Crystal  Space group  Case  Method  Remark  Result
tetragonal ordered Rb2Se0.5S0.5  P4/mmm  -  derived from HSE06, and from the study of self-trapping (r2SCAN+rVV10, with the carrier's self-interaction removed), with any spin-orbit correction  -  calculated band gap, with any spin-orbit shift, less the depth of the self-trapped hole's level 2.09 eV
orthorhombic VInO4  Cmcm  -  r2SCAN meta-GGA  -  depth of the self-trapped electron's level 1.41 eV; electron self-trapping energy 0.50 eV
monoclinic GaAu11Sr  C2/m  -  r2SCAN meta-GGA  -  formation energy -0.25 eV/atom
MnP-type VAs  -  (011) face  r2SCAN meta-GGA  -  work function 4.75 eV
monoclinic Pt2Ca2Si  C2/c  -  r2SCAN+rVV10  -  magnetic moment 0.00 μB/atom
Ti6BeTe2  P-62m  -  r2SCAN meta-GGA  -  density 5.90 g/cm³; energy above competing phases -24 meV/atom; cohesive energy 4.51 eV/atom; states at Fermi level 0.51 per eV per atom
Sc4Sb3  I-43d  -  r2SCAN+rVV10  -  largest atomic moment 0.47 μB; magnetisation 0.21 T; size of the spin polarisation at Fermi level 20 %; lead of parallel spins over the best other order 21 meV per magnetic atom
α-ThSi2-type LaGe2  -  -  r2SCAN meta-GGA  -  magnetic moment 0.00 μB/atom
Pb5Bi4  C2/m  -  r2SCAN+rVV10  -  volume 32.1 Å³/atom
SrPr4Sn15  P4/mmm  interstitial Cl  r2SCAN meta-GGA  4f moments left out  change of the cell's net moment with one Cl atom added 0.00 μB
cubic AlCuMgLi  F-43m  partner: Al(001)  a learned potential, on a structure that it relaxed and DFT didn't  -  work of adhesion to Al(001) by a learned potential, on a structure that it relaxed and DFT didn't 1.76 J/m²; wetting ratio with Al(001) by a learned potential, on a structure that it relaxed and DFT didn't 0.75
tetragonal Pd9WMg2  P4/mmm  (113) face  r2SCAN meta-GGA  -  surface energy 1.60 J/m2
tetragonal TaSrO2N  P4/mmm  -  r2SCAN+rVV10  -  magnetic moment 0.00 μB/atom
δ-TiN  -  (100) face  DFT (PBEsol)  -  surface energy 1.53 J/m2
V6OsSi  Pm-3  (210) surface  r2SCAN meta-GGA  -  surface energy 2.92 J/m2
orthorhombic SnCaO3  Pnma  -  the study of doping limits (r2SCAN, against HSE06's band edges)  -  n-type doping limit below the conduction-band bottom -0.32 eV; p-type doping limit above the valence-band top 1.48 eV
Sc5Co  Cmcm  -  r2SCAN meta-GGA  -  calculated band gap 0.00 eV
CsCl-type FeV  -  (211) face  r2SCAN meta-GGA  -  surface energy 2.67 J/m2
KTaSBr4  C2  (100) surface  HSE06, as a correction to r2SCAN+rVV10  -  ionisation energy by HSE06 7.42 eV; electron affinity by HSE06 4.59 eV
ZrTaN3  Pnma  Sn on Zr's site  the study of a defect (r2SCAN, against HSE06's band edges)  -  defect's formation energy in mid-gap, under the growth that favours it 3.18 eV; defect's formation energy in mid-gap on its cheapest site, under the growth that favours it 3.18 eV
tetragonal CrAlSr2AsO3  P4/nmm  -  r2SCAN meta-GGA  -  formation energy -2.43 eV/atom
murdochite-type MnNi6O8  -  (100) face  r2SCAN+U  with the H2O split  adsorption energy of H2O on a metal or metalloid ion -0.77 eV; adsorption energy of H2O on a metal or metalloid ion less that of NH3 0.20 eV
monoclinic ScSbS3  P21/m  -  an optimally tuned hybrid (PBE-based, with a spin-orbit correction)  -  calculated excess of the least direct gap over the band gap, by the optimally tuned hybrid 0.37 eV
La4Zn3O9  C2/c  -  r2SCAN meta-GGA  -  bulk modulus 68 GPa